crystal & space group & system & theory & result & expt. \\
\hline
silicon diselenide & I-42d & - & the Bethe-Salpeter equation (on r2SCAN's bands) & BSE-calculated electron–hole binding energy of the lowest-lying spin-singlet exciton 0.110 eV; energy difference ΔE between the first non-dark singlet state and the lowest singlet state 110 meV & - \\
HfO2 & Pca21 & - & the Bethe-Salpeter equation (on r2SCAN's bands) & BSE-calculated electron–hole binding energy of the lowest-lying spin-singlet exciton 0.721 eV; singlet–triplet exchange splitting of the lowest exciton 55.8 meV; lowest bright exciton oscillator strength for optimally polarised light 1.7 per nm³; total oscillator strength per unit volume of the lowest-energy bright exciton 0.58 per nm³; energy difference ΔE between the first non-dark singlet state and the lowest singlet state 10 meV; energy offset ΔE of the lowest optically bright exciton from the lowest singlet state 10 meV & - \\
Aurivillius-phase Bi2W2O9 & Pbcn & - & the Bethe-Salpeter equation (on r2SCAN's bands) & BSE-calculated electron–hole binding energy of the lowest-lying spin-singlet exciton 0.329 eV; energy difference ΔE between the first non-dark singlet state and the lowest singlet state 0.000 meV & - \\
ZrO2 & Pca21 & - & the Bethe-Salpeter equation (on r2SCAN's bands) & BSE-calculated electron–hole binding energy of the lowest-lying spin-singlet exciton 0.582 eV; singlet–triplet exchange splitting of the lowest exciton 49.4 meV; lowest bright exciton oscillator strength for optimally polarised light 1.7 per nm³; total oscillator strength per unit volume of the lowest-energy bright exciton 0.57 per nm³; energy difference ΔE between the first non-dark singlet state and the lowest singlet state 15 meV; energy offset ΔE of the lowest optically bright exciton from the lowest singlet state 42 meV & - \\
sodalite-type Sr4Al6O12Se & - & - & the Bethe-Salpeter equation (on r2SCAN's bands) & BSE-calculated electron–hole binding energy of the lowest-lying spin-singlet exciton 0.831 eV; singlet–triplet exchange splitting of the lowest exciton 251.7 meV; lowest bright exciton oscillator strength for optimally polarised light 1.34 per nm³; total oscillator strength per unit volume of the lowest-energy bright exciton 1.34 per nm³; energy difference ΔE between the first non-dark singlet state and the lowest singlet state 0.000 meV; energy offset ΔE of the lowest optically bright exciton from the lowest singlet state 0.000 meV & - \\
Nd4B4O11F2 & C2/c & - & the Bethe-Salpeter equation (on r2SCAN's bands) & BSE-calculated electron–hole binding energy of the lowest-lying spin-singlet exciton 0.991 eV; singlet–triplet exchange splitting of the lowest exciton 122.5 meV; lowest bright exciton oscillator strength for optimally polarised light 1.01 per nm³; total oscillator strength per unit volume of the lowest-energy bright exciton 0.34 per nm³; energy difference ΔE between the first non-dark singlet state and the lowest singlet state 0.000 meV; energy offset ΔE of the lowest optically bright exciton from the lowest singlet state 0.000 meV & - \\
TiSnO4 & Cmm2 & - & the Bethe-Salpeter equation (on r2SCAN's bands) & BSE-calculated electron–hole binding energy of the lowest-lying spin-singlet exciton 0.428 eV; energy difference ΔE between the first non-dark singlet state and the lowest singlet state 428 meV; singlet–triplet exchange splitting of the lowest exciton 27.8 meV & - \\
Bi4Si3O12 & I-43d & gap: HSE06 & the Bethe-Salpeter equation (on r2SCAN's bands) & BSE-calculated electron–hole binding energy of the lowest-lying spin-singlet exciton 0.677 eV; energy difference ΔE between the first non-dark singlet state and the lowest singlet state 6 meV; singlet–triplet exchange splitting of the lowest exciton 258.9 meV & - \\
Sr14Sn3As12 & R3 & - & the Bethe-Salpeter equation (on r2SCAN's bands) & BSE-calculated electron–hole binding energy of the lowest-lying spin-singlet exciton 0.148 eV; singlet–triplet exchange splitting of the lowest exciton 29.4 meV; lowest bright exciton oscillator strength for optimally polarised light 0.3 per nm³; total oscillator strength per unit volume of the lowest-energy bright exciton 0.17 per nm³; energy difference ΔE between the first non-dark singlet state and the lowest singlet state 20 meV; energy offset ΔE of the lowest optically bright exciton from the lowest singlet state 60 meV & - \\
(CH3NH3)2CdBr4 & Cmce & - & the Bethe-Salpeter equation (on r2SCAN's bands) & BSE-calculated electron–hole binding energy of the lowest-lying spin-singlet exciton 0.823 eV; singlet–triplet exchange splitting of the lowest exciton 355.0 meV; lowest bright exciton oscillator strength for optimally polarised light 1.65 per nm³; total oscillator strength per unit volume of the lowest-energy bright exciton 0.55 per nm³; energy difference ΔE between the first non-dark singlet state and the lowest singlet state 143 meV; energy offset ΔE of the lowest optically bright exciton from the lowest singlet state 143 meV & - \\
SmAlH6 & R-3m & - & the Bethe-Salpeter equation (on r2SCAN's bands) & BSE-calculated electron–hole binding energy of the lowest-lying spin-singlet exciton 0.226 eV; lowest bright exciton oscillator strength for optimally polarised light 2.8 per nm³; total oscillator strength per unit volume of the lowest-energy bright exciton 1.86 per nm³; energy difference ΔE between the first non-dark singlet state and the lowest singlet state 35 meV; energy offset ΔE of the lowest optically bright exciton from the lowest singlet state 35 meV & - \\
silica & I-42d & - & the Bethe-Salpeter equation (on r2SCAN's bands) & BSE-calculated electron–hole binding energy of the lowest-lying spin-singlet exciton 1.374 eV; singlet–triplet exchange splitting of the lowest exciton 260.4 meV; energy difference ΔE between the first non-dark singlet state and the lowest singlet state 856 meV; energy offset ΔE of the lowest optically bright exciton from the lowest singlet state 1231 meV & SiO2 (α-quartz, P3121): exciton binding energy = 0.6 eV (single crystal, approximate, absorption edge minus first exciton peak) \\
LiNbO3-type zinc metastannate & - & - & the Bethe-Salpeter equation (on r2SCAN's bands) & BSE-calculated electron–hole binding energy of the lowest-lying spin-singlet exciton 0.180 eV; energy difference ΔE between the first non-dark singlet state and the lowest singlet state 180 meV & - \\
SrCaYBiO6 & P-1 & gap: HSE06 & the Bethe-Salpeter equation (on r2SCAN's bands) & BSE-calculated electron–hole binding energy of the lowest-lying spin-singlet exciton 0.974 eV; energy offset ΔE of the lowest optically bright exciton from the lowest singlet state 426 meV; energy difference ΔE between the first non-dark singlet state and the lowest singlet state 314 meV; total oscillator strength per unit volume of the lowest-energy bright exciton 0.18 per nm³; lowest bright exciton oscillator strength for optimally polarised light 0.5 per nm³; singlet–triplet exchange splitting of the lowest exciton 258.4 meV & - \\
Sr2La2O5 & Cmce & - & the Bethe-Salpeter equation (on r2SCAN's bands) & BSE-calculated electron–hole binding energy of the lowest-lying spin-singlet exciton 0.626 eV; energy offset ΔE of the lowest optically bright exciton from the lowest singlet state 29 meV; energy difference ΔE between the first non-dark singlet state and the lowest singlet state 0.000 meV; total oscillator strength per unit volume of the lowest-energy bright exciton 0.13 per nm³; lowest bright exciton oscillator strength for optimally polarised light 0.4 per nm³; singlet–triplet exchange splitting of the lowest exciton 26.9 meV & - \\
(CH3NH3)2HgCl4 & Cmce & - & the Bethe-Salpeter equation (on r2SCAN's bands) & BSE-calculated electron–hole binding energy of the lowest-lying spin-singlet exciton 0.928 eV; singlet–triplet exchange splitting of the lowest exciton 595.8 meV; lowest bright exciton oscillator strength for optimally polarised light 2.75 per nm³; total oscillator strength per unit volume of the lowest-energy bright exciton 0.92 per nm³; energy difference ΔE between the first non-dark singlet state and the lowest singlet state 721 meV; energy offset ΔE of the lowest optically bright exciton from the lowest singlet state 721 meV & - \\